First-principles data

## Li2NiN (#191)
r2SCAN+rVV10 results
formation energy: -0.39 eV atom⁻¹

## AgReO4 (P3121)
r2SCAN meta-GGA results
formation energy: -1.36 eV atom⁻¹
experiment: AgReO4 (I41/a): formation enthalpy -176 kcal/mol (298 K)

## Ti2O3F2 (#8)
vdW-DF3-opt2 results
formation energy: -3.27 eV atom⁻¹

## MgZnO2 (R-3m)
r2SCAN meta-GGA results
formation energy: -2.25 eV atom⁻¹

## MgAlSi (#62)
DFT (PBEsol) results
formation energy: -0.07 eV atom⁻¹

## Bi2O2(C4O4) (#12)
r2SCAN+rVV10 results
formation energy: -0.90 eV atom⁻¹

## Ta2TcSbS6 (#12)
optB86b-vdW results
formation energy: -0.95 eV atom⁻¹

## RbTa2O2Cl4 (#25)
r2SCAN+rVV10 results
formation energy: -2.09 eV atom⁻¹